Calculated properties

| Crystal | System | Functional | Remark | ⁷¹Ga quadrupolar coupling constant C_Q [MHz] |
|---|---|---|---|---|
| In-Ga-O in the amorphous phase (In:Ga at. ratio 1:5) | Ga atom (bonded to 5 O at 1.86 to 2.02 Å) (the highest in coupling of 3 such), pristine structure from quench run 7 | HSE06 on r2SCAN geometries | such values missed their lab check; a learned potential made the glass | 13.7 |